DFT results

| Crystal | Symmetry | Functional | Result |
|---|---|---|---|
| Zr6TaIr5 | Cmmm | r2SCAN | mean atomic volume 18.0 A^3/atom |
| plutonium oxide Pu₇O₁₂ | No. 148 | HSE06 | computed Eg 0.50 eV |
| strontium rhodium oxide SrRh₂O₄ | No. 62 | r2SCAN | electron m* (∥ a) 1.1 mₑ; me* along c 1.1 mₑ; me* along b 1.3 mₑ |
| BaPtO3 | C2/m | r2SCAN | computed lowest direct bandgap including spin-orbit interaction 2.25 eV |
| PbAcO₂F | No. 11 | HSE06 | computed Eg^dir 3.73 eV; computed SOC-corrected band gap 3.53 eV; computed lowest direct bandgap including spin-orbit interaction 3.64 eV |
| C₁₃H₁₀N₂O₃ | No. 2 | r2SCAN+rVV10 shifted to the HSE06 gap | direct-transition absorption onset at α = 1 × 10⁴ cm⁻¹ 2.86 eV; computed excess of the optical onset over the energy gap 0.10 eV; direct-transition absorption onset at α = 10 × 10⁴ cm⁻¹ 2.92 eV; coefficient of direct absorption for 589 nm light 0.00 per μm; ideal solar conversion efficiency of a 0.5 micron thick PV cell without phonon-assisted absorption 5.5 % |
| Rb5O2Cl | I4/mcm | r2SCAN+rVV10 | average net Bader charge per Rb atom 0.77 e; average net Bader charge per O atom -1.49 e; average net Bader charge per Cl atom -0.86 e |
| thallium neptunium bromide TlNpBr₅ | No. 15 | r2SCAN+rVV10 | effective mass of electrons 17.00 mₑ |
| yttrium silver silicide Y₂Ag₂Si₃ | No. 63 | r2SCAN | Y 4d partial density of states at the Fermi level per eV per Y atom 0.43; Ag 4d partial density of states at the Fermi level per eV per Ag atom 0.051; Si 3p partial density of states at the Fermi level per eV per Si atom 0.17 |
| ScZrPt₄Ga₂ intermetallic | No. 187 | r2SCAN | total DOS at the Fermi energy calculated with SOC 0.50 per eV per atom |
| Sr₂TeSe | No. 123 | r2SCAN+rVV10 | tellurium electric field gradient (Vzz) 0.073 ×10²¹ V/m²; asymmetry parameter η of the Te EFG tensor 0.00; selenium electric field gradient (Vzz) -0.016 ×10²¹ V/m²; asymmetry parameter η of the Se EFG tensor 0.00 |
| dysprosium technetium oxide Dy₂Tc₂O₇ | No. 227 | r2SCAN | G 103 GPa; elastic modulus 265 GPa; Poisson's coefficient ν 0.29; mass density 7.90 g/cm3; K 207 GPa; universal anisotropic index 0.01 |
| BaMg2ZnGe | I4mm | r2SCAN | barium 5p occupation number per atom 6.0; occupied Ba 5p band center relative to the Fermi level -13.61 eV; zinc 3d occupation number per atom 10; occupied Zn 3d band center relative to the Fermi level -7.26 eV; germanium 4s occupation number per atom 1.8; occupied Ge 4s band center relative to the Fermi level -8.13 eV |
| Sc2Zn2Ge3 | C2/m | r2SCAN | scandium 3d occupation number per atom 1.9; occupied Sc 3d band center relative to the Fermi level -1.96 eV; zinc 3d occupation number per atom 9.9; occupied Zn 3d band center relative to the Fermi level -7.47 eV; germanium 4s occupation number per atom 1.5; occupied Ge 4s band center relative to the Fermi level -8.55 eV |
| barium ytterbium tungsten oxide Ba₂YbWO₆ | No. 2 | r2SCAN+U | absolute local spin moment on Yb including SOC 0.51 μB; absolute local spin moment on W including SOC 0.29 μB; net spin magnetic moment including spin–orbit interaction 0.08 μB per formula unit |
| CuAg₉ intermetallic | No. 65 | r2SCAN | bulk resistivity times mean free path along the axis where the product is largest 9.26 ×10⁻¹⁶ Ω m² |